* uncovered (111) face of aluminum, reacted GaEt3 (split into C4H10Ga (on Al) and C2H5 (on Al)), surface coverage 0.91 nm⁻²: r²SCAN on r²SCAN+rVV10 geometries (remark: other products may be lower) work function after adsorption 3.98 eV
* uncovered (110) face of tungsten, intact adsorbed GaMe3, surface coverage 0.88 nm⁻²: r²SCAN on r²SCAN+rVV10 geometries (remark: at best metastable, as a reacted form is lower) work function after adsorption 4.48 eV